1. hexagonal Ta5N6 [#193], Ni on the N site: RPBE on r2SCAN geometries (remark: not checked against measurements) E_sol(Ni) vs. bulk Ni and N2 2.60 eV